Simulation summary

Q: What does r2SCAN+rVV10 give for Y₈GeBi₃Te₄ in R3̄m, #166?
A: The colour CIELAB (L*) is 66, the colour CIELAB (a*) is -2, the colour CIELAB (b*) is 3 and the colour CIELAB (C*) is 4.

Q: What does r2SCAN meta-GGA give for YCu4P2 in P42/mnm?
A: The colour CIELAB (L*) is 72, the colour CIELAB (a*) is -3, the colour CIELAB (b*) is -7 and the colour CIELAB (C*) is 8.

Task: estimate the r2SCAN meta-GGA result for Mg8PdAg2 in C2/m.
Answer: colour CIELAB (L*) 91, colour CIELAB (a*) -1, colour CIELAB (b*) 1 and colour CIELAB (C*) 1

Q: What does r2SCAN meta-GGA give for GaRhEr in Pnma, #62?
A: The colour CIELAB (L*) is 78, the colour CIELAB (a*) is 2, the colour CIELAB (b*) is 2 and the colour CIELAB (C*) is 3.

Task: estimate the r2SCAN meta-GGA result for GaCoMn₂C in P4/mmm, #123.
Answer: colour CIELAB (L*) 68, colour CIELAB (a*) 7, colour CIELAB (b*) -1 and colour CIELAB (C*) 7

Q: What does r2SCAN meta-GGA give for Os₃Mo in P6₃/mmc, #194?
A: The colour CIELAB (L*) is 77, the colour CIELAB (a*) is 2, the colour CIELAB (b*) is -5 and the colour CIELAB (C*) is 6.

Q: What does r2SCAN meta-GGA give for BiY₆S₄ in Cmcm, #63?
A: The colour CIELAB (L*) is 74, the colour CIELAB (a*) is 1, the colour CIELAB (b*) is 19 and the colour CIELAB (C*) is 19.

Task: estimate the r2SCAN meta-GGA result for PdLaPO in P4/nmm, #129.
Answer: colour CIELAB (L*) 63, colour CIELAB (a*) -11, colour CIELAB (b*) 1 and colour CIELAB (C*) 11

Task: estimate the r2SCAN meta-GGA result for MgIr5Al4 in P4/mmm.
Answer: colour CIELAB (L*) 73, colour CIELAB (a*) 1, colour CIELAB (b*) 3 and colour CIELAB (C*) 3

Q: What does r2SCAN meta-GGA give for Pt₈PdW₂ in C2/m, #12?
A: The colour CIELAB (L*) is 85, the colour CIELAB (a*) is 1, the colour CIELAB (b*) is 2 and the colour CIELAB (C*) is 2.

Q: What does r2SCAN meta-GGA give for Pb₂Au in I4/mcm, #140?
A: The colour CIELAB (L*) is 86, the colour CIELAB (a*) is -1, the colour CIELAB (b*) is -1 and the colour CIELAB (C*) is 1.

Q: What does r2SCAN meta-GGA give for AlSr₄Si₃ in Pmm2, #25?
A: The colour CIELAB (L*) is 70, the colour CIELAB (a*) is -3, the colour CIELAB (b*) is 1 and the colour CIELAB (C*) is 3.

Task: estimate the r2SCAN meta-GGA result for TiRh4Ir in Cmmm.
Answer: colour CIELAB (L*) 86, colour CIELAB (a*) 1, colour CIELAB (b*) -1 and colour CIELAB (C*) 1

Q: What does r2SCAN meta-GGA give for YPdCu4 in P-6m2?
A: The colour CIELAB (L*) is 80, the colour CIELAB (a*) is 2, the colour CIELAB (b*) is 4 and the colour CIELAB (C*) is 4.

Task: estimate the r2SCAN meta-GGA result for Sn₂AuBaGe in I4mm, #107.
Answer: colour CIELAB (L*) 82, colour CIELAB (a*) -1, colour CIELAB (b*) 1 and colour CIELAB (C*) 2

Q: What does r2SCAN meta-GGA give for RhMn₃Ti₄ in Pmmm, #47?
A: The colour CIELAB (L*) is 77, the colour CIELAB (a*) is 2, the colour CIELAB (b*) is 0.00 and the colour CIELAB (C*) is 2.